Computed values

compound, case, theory, angle O-Zr-O [°]
gaseous ZrCl2(OMe)2⁻, "doublet, anion of: dichlorodimethoxozirconium", ωB97X-D3(BJ), 146